DFT results

Mg3Y3Ag2Zn (space group P31m) by PBEsol → density of states within about 0.4 eV of the Fermi level 0.779 states/eV per atom
SrPtZn (space group P-6m2, no. 187) by HSE06 → density of states within about 0.2 eV of the Fermi level 0.312 states/eV per atom, mean Fermi velocity 8.425 10⁵ m/s
Sc2CrF8 (space group C2/m), (110) surface, 5.1 Å film by HSE06 → magnetic moment 0.36 μB/atom
Sb4Te3 (space group R-3m, no. 166) by TM → theoretical gap between filled and empty levels 0.000 eV
LaYSc2O6 (space group Pmn2_1, no. 31), (010)-oriented surface, film thickness 11.5 Å by r²SCAN+D3(BJ)-ATM → electron affinity 1.72 eV
Pt2AuAg8 (space group C2/m, no. 12), (001)-oriented surface, film thickness 12.2 Å by HSEsol → theoretical band gap 0.00 eV
Au4In3Sn2Sb (space group P3m1), neutral In vacancy (site 1 of 3), 30-atom cell, from the pure elements by MS-B86bl (remark: doubtful: it includes the strain energy of another functional's geometry) → formation energy 0.80 eV
Pd3Cu4 (space group R-3), Zn substituting for Pd, 16.7% Zn by PBEsol → lattice constant c 5.203 Å, mean distance from the doped site to its 14 nearest neighbours 2.748 Å, change in volume per atom -0.602 %